DFT results

Within r²SCAN, a (100) slab of CuAl2 in I4/mcm (C16 structure, 18.0 Å slab, relaxed in the 1×1 cell, a cut that shares one atomic plane's atoms between the two sides, with Al outermost on both sides, on one of the slab's two faces, for the outermost Al atom) is found to have a d_min(Al–Cu), lower of 2 distinct values of 2.396 Å and a nearest-neighbor Al–Cu distance (larger of 2 distinct values) of 2.527 Å.